| Formula | Symmetry | System | Theory | Remark | Result |
|---|---|---|---|---|---|
| AsAuKRb | Ama2, orthorhombic | - | r2SCAN | - | lattice constant a 6.398 Å; lattice constant b 7.684 Å; lattice constant c 10.20 Å |
| Ga4In2S3Te3 | Cm, monoclinic | - | PBEsol+D3 | - | calculated band gap 1.2 eV |
| Ag2HgS2Se2Sn | C2, monoclinic | Au_Ag, x_Au = 12.5% | GW (G0W0 from HSE06) | - | calculated widest gap near the Fermi level 0.917 eV; calculated gap between filled and empty levels 0.917 eV |
| Al9Ga12Ge2P19 | P1, triclinic | dopant pair: middle | r2SCAN+rVV10 | doubtful: it includes the strain energy of another functional's geometry | interaction energy of the pair (negative for attraction) 0.179 eV |
| O4RuTa | I41md, tetragonal | (110)-oriented surface, d_slab = 9.6 Å | r2SCAN | - | ionization potential 6.3 eV |
| Fr2Zn2Te3 | C2/m | - | HSE06 | doubtful | hole mass (harmonic mean over directions) 0.936 m_e |
| Au4In3SnSb4 | Cm | neutral In-on-Sb antisite (site 2 of 4), 36-atom cell | PBEsol | - | density of states within about 0.4 eV of the Fermi level 0.370 states/eV per atom |
| SrNiO3 | Pnma | (001) surface, 10.7 Å film | r2SCAN | - | density of states within about 0.2 eV of the Fermi level 0.347 states/eV per atom |
| Lu5Ni2Ru4Y | I4/mmm, tetragonal | - | PBEsol | - | volume 18 Å³ per atom |
| Cs2F6FeRb | Fm-3m, cubic | (110)-oriented surface, d_slab = 13.0 Å | EV93 | - | largest spin moment on one atom 4.196 μB |
| La2O6PtZn | C2/m, monoclinic | Li_Zn, 1/4 substitution | PET-OMat-S (machine-learned potential) | - | substitution energy -1.0 eV |
| Se3Y2 | R-3c, rhombohedral | (10-11)-oriented surface, d_slab = 8.8 Å | TASK | - | ionization potential 6.8 eV |
| ordered W0.5Mo0.5 | Fd-3m, cubic | (111)-oriented surface, d_slab = 10.9 Å | LDA | doubtful: it includes the strain energy of another functional's geometry | surface energy 4.0 J/m² |
| FeRhTa4 | - | (101)-oriented film, ~8 Å thick, outermost Fe replaced by Mn | HSE06 | - | work function 4.4 eV |
| D019 WCo3 | P63/mmc | Ga substituting for Co, 16.7% Ga | PBEsol | - | density of states within about 0.4 eV of the Fermi level 0.873 states/eV per atom; spin polarisation near the Fermi level 2.03 %; net spin moment of the cell 0.679 μB; largest spin moment on one atom 0.383 μB |
| HfMoCr4 | F-43m | neutral Cr vacancy, 24-atom cell | BEEF-vdW | - | density of states within about 0.4 eV of the Fermi level 1.023 states/eV per atom |